DFT results

Task: estimate the r2SCAN+rVV10 result for the reaction CoCp(CO)2 → Co(C5H5)(CO)* + CO* (CoCp(CO)2 = dicarbonyl(cyclopentadienyl)cobalt) at a full inhibitor layer of acetylacetone (enol) (bound by Hacac → C5H7O2* + ½ H2; 2.5 per nm²) on clean (0001) surface of ruthenium (A = 1.57 nm² per cell) (remark: the inhibitors move aside, over an unknown barrier).
Answer: reacting Co-C distance at the transition state 2.50 Å, reacting Co-Ru distance at the transition state 2.56 Å and reacting C-Ru distance at the transition state 2.20 Å